Relaxed structures from a DFT study of Co substituting for Ni at the (101) twin boundary in MnP-type NiSi

They can include metastable forms and reference structures, such as a clean host or a free molecule. Learned potentials proposed many of the starting structures, and made any amorphous part.

A bicrystal and its third vector (CoNi111Si112), relaxed in r2SCAN:
224
Lattice="6.6893 7.5588 0.0021 -6.6893 7.5588 -0.0001 0.0044 0.0034 26.6474" pbc="T T T"
Si -4.181 5.131 0.207
Si 2.509 5.132 0.209
Si -0.838 4.467 0.298
Ni -2.245 6.389 0.343
Ni 0.571 6.388 0.345
Ni 4.445 6.39 0.344
Si -0.837 12.027 0.3
Ni 0.571 13.948 0.344
Ni -2.637 4.141 1.699
Ni 0.963 4.141 1.699
Ni -2.636 11.7 1.7
Ni 0.962 11.7 1.7
Si 0.841 1.824 1.822
Ni -4.183 7.778 1.778
Ni 2.507 7.778 1.777
Si -2.515 9.382 1.823
Si 0.84 9.383 1.823
Si 4.175 9.382 1.821
Ni -0.836 7.82 1.909
Ni 5.854 7.82 1.907
Si -2.507 6.308 2.583
Si 0.832 6.307 2.584
Si 4.185 6.308 2.584
Si 0.831 13.865 2.584
Si -0.836 4.372 3.192
Si -0.836 11.931 3.196
Si 2.508 4.406 3.314
Si 2.506 11.965 3.316
Si -4.182 8.864 3.831
Si 2.508 8.865 3.829
Si -0.837 1.306 3.882
Si -0.837 8.863 3.887
Ni -2.504 2.87 4.023
Ni 0.83 2.871 4.024
Ni -2.504 10.427 4.027
Ni 0.829 10.428 4.026
Ni -4.185 6.612 4.133
Ni -0.835 6.576 4.136
Ni 2.507 6.612 4.132
Ni -0.835 14.137 4.139
Ni -0.835 4.368 5.498
Ni 2.507 4.365 5.539
Ni -5.85 8.216 5.457
Ni -2.515 8.213 5.456
Ni 0.843 8.216 5.458
Ni 4.177 8.215 5.452
Ni -0.835 11.927 5.503
Ni 2.508 11.927 5.542
Si -2.507 5.948 5.677
Si 4.182 5.949 5.678
Si 0.835 5.956 5.692
Si 0.833 13.517 5.699
Si -2.505 2.857 6.29
Si 0.833 2.861 6.296
Si -2.507 10.415 6.293
Si 0.833 10.422 6.297
Si -4.188 8.489 7.034
Si -0.831 8.485 7.026
Si 2.509 8.495 7.029
Si 5.856 8.484 7.025
Si -4.184 5.403 7.645
Si -0.832 5.395 7.632
Si 2.509 5.397 7.641
Si -0.835 12.953 7.639
Ni -5.855 6.98 7.834
Ni -2.508 6.984 7.78
Ni 0.841 6.982 7.821
Ni 4.178 6.981 7.78
Ni -0.841 3.134 7.864
Ni 2.513 3.133 7.867
Ni -0.842 10.69 7.862
Ni 2.515 10.699 7.866
Ni -2.507 4.744 9.189
Ni 4.179 4.729 9.184
Ni 0.842 4.773 9.185
Ni 0.834 12.339 9.19
Ni -4.193 8.476 9.304
Ni -0.818 8.482 9.296
Ni 2.504 8.485 9.295
Ni 5.855 8.488 9.287
Si 0.838 2.488 9.437
Si 0.841 10.054 9.437
Si -2.508 10.036 9.489
Si 4.179 10.052 9.488
Si -2.5 6.949 10.006
Si 4.198 6.941 10.006
Si 0.85 6.98 10.132
Si -5.877 6.991 10.164
Si -4.182 5.049 10.742
Si -0.824 5.049 10.735
Si 2.51 5.04 10.742
Si -0.84 12.635 10.744
Ni 0.828 3.525 11.416
Ni 0.829 11.1 11.412
Si -0.845 1.932 11.495
Ni -2.491 3.575 11.538
Si -4.175 9.53 11.5
Si -0.836 9.526 11.499
Si 2.519 9.541 11.499
Ni -2.499 11.129 11.532
Ni -4.031 7.213 11.628
Ni -0.954 7.209 11.621
Ni 2.659 7.219 11.621
Co 5.71 7.204 11.612
Ni -0.559 4.966 12.978
Ni 2.262 4.966 12.979
Si -5.874 6.915 12.98
Si 0.853 6.888 13.016
Ni -0.565 12.525 12.985
Ni 2.243 12.535 12.982
Si -2.499 6.218 13.116
Si 4.208 6.251 13.113
Si -2.502 10.011 13.522
Si 4.182 10.007 13.528
Si 0.846 3.105 13.624
Si 0.838 10.673 13.619
Ni -0.58 1.19 13.676
Ni -4.433 8.744 13.666
Ni -0.565 8.743 13.666
Ni 2.242 8.752 13.666
Ni -0.954 3.428 15.021
Ni 2.646 3.431 15.024
Ni -0.961 10.991 15.02
Ni 2.639 10.991 15.023
Si -4.169 5.749 15.146
Si -0.833 5.745 15.144
Si 2.527 5.75 15.142
Ni -2.499 7.349 15.103
Ni 4.189 7.357 15.111
Si -0.837 13.306 15.148
Ni -5.847 7.306 15.215
Ni 0.843 7.31 15.228
Si -0.821 1.265 15.912
Si -4.177 8.819 15.903
Si -0.826 8.824 15.904
Si 2.511 8.825 15.906
Si 0.847 3.199 16.519
Si 0.84 10.76 16.517
Si -2.502 3.168 16.635
Si -2.501 10.724 16.64
Si -2.501 6.264 17.153
Si 0.844 6.268 17.206
Si 4.187 6.267 17.157
Si 0.844 13.828 17.201
Ni -0.82 4.7 17.346
Ni 2.51 4.704 17.351
Ni -0.823 12.263 17.35
Ni 2.508 12.262 17.35
Ni 0.846 0.994 17.462
Ni -2.499 8.517 17.455
Ni 4.189 8.52 17.458
Ni 0.841 8.555 17.46
Ni 0.844 3.206 18.826
Ni -4.169 6.918 18.776
Ni -0.834 6.915 18.779
Ni 2.519 6.919 18.778
Ni 5.857 6.916 18.781
Ni 0.842 10.765 18.824
Ni -2.501 3.207 18.863
Ni -2.501 10.766 18.865
Si -0.827 1.618 19.013
Si -4.173 9.183 19.002
Si -0.828 9.176 19.014
Si 2.513 9.184 19.001
Si -0.825 4.71 19.618
Si 2.513 4.717 19.617
Si -0.825 12.27 19.621
Si 2.512 12.275 19.617
Si -5.849 6.647 20.348
Si 0.839 6.647 20.35
Si -2.498 6.64 20.351
Si 4.191 6.641 20.353
Si 0.843 2.18 20.957
Si -2.5 9.733 20.969
Si 0.842 9.74 20.956
Si 4.189 9.733 20.969
Ni -4.173 8.15 21.106
Ni 2.516 8.15 21.105
Ni -0.829 8.151 21.146
Ni 5.861 8.151 21.147
Ni -2.506 4.439 21.19
Ni 0.849 4.442 21.189
Ni -2.506 11.999 21.192
Ni 0.849 12.001 21.19
Ni -0.828 2.803 22.507
Ni 2.515 2.839 22.515
Ni -0.828 10.362 22.51
Ni 2.514 10.398 22.515
Ni -5.851 6.654 22.62
Ni -2.496 6.653 22.618
Ni 0.838 6.653 22.621
Ni 4.193 6.654 22.62
Si -4.173 5.09 22.816
Si -0.829 5.09 22.76
Si 2.516 5.09 22.817
Si -0.829 12.649 22.762
Si -4.173 8.191 23.332
Si 2.515 8.191 23.331
Si -0.828 8.156 23.453
Si 5.861 8.156 23.453
Si 0.84 2.533 24.063
Si -2.497 10.093 24.064
Si 0.84 10.092 24.064
Si 4.191 10.093 24.063
Ni -0.828 4.047 24.737
Ni -0.827 11.606 24.74
Si -2.506 5.609 24.824
Si 0.849 5.61 24.825
Si 4.183 5.608 24.825
Si 0.85 13.169 24.826
Ni 2.515 4.005 24.87
Ni -5.718 7.927 24.948
Ni -2.628 7.927 24.947
Ni 0.971 7.926 24.948
Ni 4.06 7.927 24.947
Ni 2.515 11.563 24.87
Ni -2.236 2.616 26.301
Ni 0.579 2.616 26.303
Si -0.829 8.253 26.348
Si 5.86 8.254 26.347
Ni -2.236 10.175 26.304
Ni 0.579 10.175 26.304
Si -4.172 8.918 26.439
Si 2.517 8.918 26.439

A bicrystal and its third vector (CoNi55Si56), relaxed in r2SCAN:
112
Lattice="6.6893 0 0.0015 0 7.5588 0.0017 0.0062 0.0058 26.655" pbc="T T T"
Si 2.508 5.137 0.214
Si 5.851 4.466 0.302
Ni 0.568 6.386 0.347
Ni 4.446 6.388 0.347
Ni 0.962 4.139 1.701
Ni 4.052 4.139 1.703
Ni 2.506 0.216 1.775
Si 0.84 1.822 1.824
Si 4.174 1.82 1.823
Ni 5.853 0.259 1.91
Si 0.832 6.304 2.586
Si 4.183 6.305 2.587
Si 5.852 4.37 3.197
Si 2.507 4.404 3.316
Si 2.507 1.302 3.831
Si 5.852 1.301 3.887
Ni 0.829 2.866 4.026
Ni 4.184 2.865 4.028
Ni 2.505 6.609 4.136
Ni 5.854 6.573 4.142
Ni 0.841 0.654 5.46
Ni 4.174 0.651 5.457
Ni 2.506 4.363 5.542
Ni 5.854 4.366 5.505
Si 4.182 5.944 5.683
Si 0.834 5.955 5.702
Si 0.832 2.858 6.299
Si 4.183 2.853 6.295
Si 2.503 0.928 7.039
Si 5.857 0.92 7.028
Si 2.506 5.397 7.647
Si 5.856 5.391 7.646
Ni 0.838 6.976 7.839
Ni 4.178 6.977 7.786
Ni 2.513 3.133 7.867
Ni 5.846 3.128 7.867
Ni 4.177 4.732 9.189
Ni 0.84 4.777 9.194
Ni 2.496 0.918 9.306
Ni 5.865 0.927 9.29
Si 0.84 2.493 9.44
Si 4.177 2.481 9.49
Si 4.203 6.942 10.013
Si 0.825 6.99 10.174
Si 5.856 5.077 10.747
Si 2.51 5.043 10.753
Ni 0.819 3.533 11.418
Si 5.848 1.928 11.5
Si 2.517 1.981 11.505
Ni 4.206 3.569 11.534
Ni 2.677 7.22 11.633
Co 5.72 7.201 11.615
Ni 2.259 4.977 12.987
Ni 6.135 4.967 12.992
Si 0.828 6.916 12.982
Si 4.216 6.247 13.117
Si 4.187 2.454 13.526
Si 0.845 3.114 13.626
Ni 2.25 1.193 13.67
Ni 6.115 1.189 13.683
Ni 2.647 3.433 15.029
Ni 5.734 3.429 15.026
Si 2.531 5.751 15.147
Ni 4.195 7.354 15.118
Si 5.858 5.745 15.153
Ni 0.847 7.306 15.221
Si 2.515 1.262 15.908
Si 5.871 1.265 15.917
Si 0.849 3.2 16.523
Si 4.19 3.166 16.644
Si 0.848 6.27 17.204
Si 4.192 6.265 17.162
Ni 2.512 4.705 17.358
Ni 5.873 4.702 17.357
Ni 0.849 0.996 17.467
Ni 4.192 0.96 17.463
Ni 0.846 3.206 18.833
Ni 2.523 6.918 18.786
Ni 5.861 6.915 18.787
Ni 4.193 3.207 18.872
Si 2.519 1.625 19.01
Si 5.866 1.617 19.021
Si 2.516 4.717 19.624
Si 5.868 4.711 19.628
Si 0.843 6.648 20.358
Si 4.196 6.642 20.36
Si 0.846 2.181 20.965
Si 4.193 2.175 20.977
Ni 2.52 0.591 21.114
Ni 5.864 0.593 21.156
Ni 0.853 4.443 21.198
Ni 4.187 4.441 21.2
Ni 2.518 2.84 22.524
Ni 5.865 2.803 22.518
Ni 0.842 6.653 22.629
Ni 4.196 6.653 22.628
Si 2.519 5.09 22.83
Si 5.864 5.09 22.771
Si 2.519 0.634 23.341
Si 5.864 0.598 23.463
Si 0.843 2.534 24.073
Si 4.194 2.536 24.074
Ni 5.866 4.049 24.748
Si 0.853 5.612 24.836
Si 4.187 5.61 24.836
Ni 2.518 4.005 24.885
Ni 0.976 0.369 24.957
Ni 4.062 0.369 24.956
Ni 0.579 2.619 26.313
Ni 4.459 2.62 26.313
Si 5.863 0.696 26.356
Si 2.52 1.371 26.446
